CdZnO₂ (#33) / DFT-LDA (remark: doubtful: it includes the strain energy of another functional's geometry) / ΔE_f -1.36 eV/atom
CoTeMoO₆, neutral cobalt vacancy in a sheet, 36-atom cell / HSE (remark: not the ground state; doubtful) / E_vac − E_CBM 6.90 eV
Y₂Ta₂C₃ (#12), (001) surface plane, 10.9 Å film / DFT-LDA / near-Fermi-level density of states (DOS, window half-width ≈ 0.2 eV) 0.506 states/eV per atom
Ir₃RhSi₄ (#6), indium substituting for silicon (site 3 of 4), 1 in 16 / r2SCAN+SOC / near-Fermi-level density of states (DOS, window half-width ≈ 0.4 eV) 0.358 states/eV per atom
Bi2Sb2S3Te3, sheet / r²SCAN / VBM depth below vacuum 5.25 eV
Zr₂TiS₆ (#12) / DFT-LDA (remark: doubtful) / CBM effective mass 0.68 m₀
Ga₃Al₅P₂As₆ (#160), neutral hydrogen in an interstitial position, 48-atom cell, from the pure elements / PET-OMAD-S (machine-learned potential) / energy of formation 1.16 eV
ZrTiTe4 (P2/m), S substituting for Te (next to 1 Ti and 2 Zr), 1 in 16 / HSE06+D3(BJ) / near-Fermi-level density of states (DOS, window half-width ≈ 0.4 eV) 0.244 states/eV per atom
WTiC₂ (#157), (10-10) surface plane, 5.9 Å film / r2SCAN+SOC / near-Fermi-level density of states (DOS, window half-width ≈ 0.2 eV) 0.591 states/eV per atom
In₅AlAs₂Sb₄ (#6), neutral indium vacancy (site 4 of 5), 24-atom cell, from the pure elements / PET-OMat-S (machine-learned potential) / energy of formation 2.78 eV
In₃Ga₂P₂As₃ (#8), neutral phosphorus-on-arsenic antisite defect (next to 3 Ga and 1 In), 30-atom cell, from the pure elements / HSE / energy of formation 0.03 eV
L12 MnPt₃ (#221) / r2SCAN+rVV10 / near-Fermi-level density of states (DOS, window half-width ≈ 0.4 eV) 0.671 states/eV per atom / spin polarization around the Fermi energy 13.13 % / largest local spin magnetic moment μ_spin 4.091 Bohr magnetons; vs experiment: ordered moment = 3.72 μB (for Mn, Mn site, incompletely ordered alloy, polarized neutron diffraction)